Compound & Symmetry & System & Functional & Site spin magnetisation (Voronoi-cell integration) [electrons] \\
\hline
wurtzite ZnO & P6_3mc & Co replacing Zn (Co_Zn), charge +1, spin 2, about Cs symmetry, nucleus: O with 1 Co at 1.89 Å and 3 Zn at 2.02 to 2.03 Å, 1.89 Å from the atom with the most spin, mean of 3 alike & r2SCAN on HSE06 geometries & 0.203 \\